Calculations on the Nb_{Zr}–O_{i} pair in m-ZrO2 (q = -2, S = 1/2, approximately C1 symmetry) with PBEsol on HSE06 geometries yield a net spin on all the Nb atoms of 0.67 electrons, a net spin on all the O atoms of 0.22 electrons and a net spin on all the Zr atoms of 0.11 electrons.